crystal	case	theory	remark	C 1s binding energy (referenced to the vacuum level of the adsorbate-free surface, calibrated to one measured line) [eV]
surface of dried amorphous SiO$_{2}$, with exposed Si atoms under strain and 1.4 free OH per square nanometre	C atom (in C2H6N; bonded to 3 H and N; one of 2 alike) of reacted SiH(NMe2)3 (split into C4H13N2Si (on O) and C2H6N (on Si)), at a coverage of 0.69/nm²	PBEsol ΔSCF on r2SCAN+rVV10 geometries	its lab check passed, but had no case like this; one small patch, and a learned potential made the glass; the surface is metastable, as it has a lower form; other products may be lower	291.49